Calculated properties

LAK on r2SCAN geometries run on InGaZnO4 with an amorphous structure, H atom (neighbours Zn at 1.60 Å (which has 3 O), In at 1.96 Å (4 O); nearest O at 2.56 and 2.58 Å) at interstitial H (charge -1; as H on metal; nearest metals Zn at 1.6 Å, In at 2.0 Å, Zn at 2.5 Å, Zn at 2.5 Å and Ga at 3.0 Å) (remark: such values missed their lab check, which had only other elements; a learned potential made the glass; usually not the lowest form at this charge) finished: ²H QCC (C_Q) = 0.055 MHz, ηQ = 0.62